At the r2SCAN level, intermetallic Mo3Ru4Ti (No. 139) shows a bulk modulus of 267 GPa.
At the CHGNet 0.3.0 (machine-learned potential) level, YWF6 (Fm-3m) (-0.5% biaxial strain in the (001) plane) shows a volume per atom of 20 A^3/atom.
At the r2SCAN level, Zn2Al2SiGeO8F2 (C2) shows a volume per atom of 10 A^3/atom.
At the SevenNet-0 (machine-learned potential) level, intermetallic CoNi2Ga3 (No. 123) shows a C44 of 61.02 GPa, a ν_VRH of 0.411, a longitudinal wave velocity of the polycrystalline aggregate of 4.752 km/s, an aggregate shear-wave velocity V_S of 1.843 km/s and an elastic-constant Debye temperature T_D of 270.3 K.
At the HSE06 level, Ba2TiRuO6 (P4/mmm) shows a calculated bandgap of 0.0 eV.
According to PBEsol, intermetallic Ti4Mo3 (No. 12) (ε_biax = -1.5% in the (100) plane) has a D(E) averaged from about 0.2 eV below to about 0.2 eV above E_F of 1.250 states/eV per atom, an E_strained − E_unstrained of 4.787 meV/atom and a mean in-plane stress σ_∥ (positive = tensile) of -3.082 GPa.
According to PBEsol, intermetallic LaCuGa3 (No. 107) (-1% [110] uniaxial strain) has a D(E) averaged from about 0.2 eV below to about 0.2 eV above E_F of 0.293 states/eV per atom and an E_strained − E_unstrained of 0.888 meV/atom.
According to vdW-DF-cx, C7Br9N (No. 43) (remark: doubtful) has a direction-averaged hole mass m_h (harmonic mean) of 5.259 mₑ.